HSE06 + spin-orbit coupling predicts that holes in RuNa3H7 [P42/mnm] (remark: The holes are so heavy that they may hop rather than move in bands, which the calculation assumes) has a Seebeck coefficient at 300 K (doping 1e+18 per cm³) of 871 μV/K, a Seebeck coefficient at 300 K (doping 1e+19 per cm³) of 673 μV/K, a Seebeck coefficient at 300 K (doping 1e+20 per cm³) of 474 μV/K and a Seebeck coefficient at 300 K (doping 1e+21 per cm³) of 274 μV/K.
HSE06 + spin-orbit coupling gives holes in CdSiN2 [Pna21] a Seebeck coefficient at 300 K (doping 1e+18 per cm³) of 598 μV/K, a Seebeck coefficient at 300 K (doping 1e+19 per cm³) of 401 μV/K, a Seebeck coefficient at 300 K (doping 1e+20 per cm³) of 212 μV/K and a Seebeck coefficient at 300 K (doping 1e+21 per cm³) of 74 μV/K.
DFT-HSE06 gives electrons in Y2Mo3O12 [Pba2] a Seebeck coefficient at 300 K (doping 1e+18 per cm³) of -589 μV/K, a Seebeck coefficient at 300 K (doping 1e+19 per cm³) of -392 μV/K, a Seebeck coefficient at 300 K (doping 1e+20 per cm³) of -201 μV/K and a Seebeck coefficient at 300 K (doping 1e+21 per cm³) of -49 μV/K.
HSE06 + spin-orbit coupling gives mobile electrons in VCuO4 [Imma] a Seebeck coefficient at 300 K (doping 1e+18 per cm³) of -755 μV/K, a Seebeck coefficient at 300 K (doping 1e+19 per cm³) of -557 μV/K, a Seebeck coefficient at 300 K (doping 1e+20 per cm³) of -358 μV/K and a Seebeck coefficient at 300 K (doping 1e+21 per cm³) of -158 μV/K.
HSE06 + spin-orbit coupling gives mobile electrons in PtCs2H4 [P42/mnm] a Seebeck coefficient at 300 K (doping 1e+18 per cm³) of -710 μV/K, a Seebeck coefficient at 300 K (doping 1e+19 per cm³) of -512 μV/K, a Seebeck coefficient at 300 K (doping 1e+20 per cm³) of -314 μV/K and a Seebeck coefficient at 300 K (doping 1e+21 per cm³) of -121 μV/K.
HSE06 + spin-orbit coupling gives holes in KSb2PO12S2 [P-1] a Seebeck coefficient at 300 K (doping 1e+18 per cm³) of 713 μV/K, a Seebeck coefficient at 300 K (doping 1e+19 per cm³) of 514 μV/K, a Seebeck coefficient at 300 K (doping 1e+20 per cm³) of 316 μV/K and a Seebeck coefficient at 300 K (doping 1e+21 per cm³) of 117 μV/K.
HSE06 + spin-orbit coupling gives holes in chalcopyrite MgGeSb2 a Seebeck coefficient at 300 K (doping 1e+18 per cm³) of 326 μV/K, a Seebeck coefficient at 300 K (doping 1e+19 per cm³) of 169 μV/K, a Seebeck coefficient at 300 K (doping 1e+20 per cm³) of 82 μV/K and a Seebeck coefficient at 300 K (doping 1e+21 per cm³) of 24 μV/K.
HSE06 + spin-orbit coupling gives holes in BiTeSe [C2/m] a Seebeck coefficient at 300 K (doping 1e+18 per cm³) of 407 μV/K, a Seebeck coefficient at 300 K (doping 1e+19 per cm³) of 236 μV/K, a Seebeck coefficient at 300 K (doping 1e+20 per cm³) of 112 μV/K and a Seebeck coefficient at 300 K (doping 1e+21 per cm³) of 38 μV/K.
r2SCAN + spin-orbit coupling gives holes in GaAlB2O6 [R-3] a Seebeck coefficient at 300 K (doping 1e+18 per cm³) of 694 μV/K, a Seebeck coefficient at 300 K (doping 1e+19 per cm³) of 496 μV/K, a Seebeck coefficient at 300 K (doping 1e+20 per cm³) of 302 μV/K and a Seebeck coefficient at 300 K (doping 1e+21 per cm³) of 141 μV/K.
r2SCAN + spin-orbit coupling gives holes in GaAuSe2 [P42/m] a Seebeck coefficient at 300 K (doping 1e+18 per cm³) of 518 μV/K, a Seebeck coefficient at 300 K (doping 1e+19 per cm³) of 322 μV/K, a Seebeck coefficient at 300 K (doping 1e+20 per cm³) of 144 μV/K and a Seebeck coefficient at 300 K (doping 1e+21 per cm³) of 43 μV/K.
HSE06 + spin-orbit coupling predicts that mobile electrons in BiLaCaSrO6 [Pc] has a Seebeck coefficient at 300 K (doping 1e+18 per cm³) of -460 μV/K, a Seebeck coefficient at 300 K (doping 1e+19 per cm³) of -267 μV/K, a Seebeck coefficient at 300 K (doping 1e+20 per cm³) of -114 μV/K and a Seebeck coefficient at 300 K (doping 1e+21 per cm³) of -50 μV/K.
r2SCAN + spin-orbit coupling predicts that electrons in Ag2ZnAlF7 [Imma] has a Seebeck coefficient at 300 K (doping 1e+18 per cm³) of -413 μV/K, a Seebeck coefficient at 300 K (doping 1e+19 per cm³) of -222 μV/K and a Seebeck coefficient at 300 K (doping 1e+20 per cm³) of -73 μV/K.